formula  space group  theory  result
tetragonal Zr3RuZn2  P4/mmm, no. 123  PBEsol+DMFT  maximum PM-phase persistent d-shell moment 0.102 μ_B; largest equal-time local magnetic moment of any d shell 1.483 μ_B; effective mass enhancement 1.058
B11 TiAu  P4/nmm, no. 129  PBEsol+DMFT  maximum PM-phase persistent d-shell moment 0.081 μ_B; largest equal-time local magnetic moment of any d shell 1.660 μ_B; effective mass enhancement 1.154
rhombohedral BaSr2Mn2O8  R3m, no. 160  PBEsol+DMFT  maximum PM-phase persistent d-shell moment 1.815 μ_B; largest equal-time local magnetic moment of any d shell 2.299 μ_B
cubic ScTiFe4  F-43m, no. 216  PBEsol+DMFT  maximum PM-phase persistent d-shell moment 0.998 μ_B; largest equal-time local magnetic moment of any d shell 2.050 μ_B; effective mass enhancement 2.311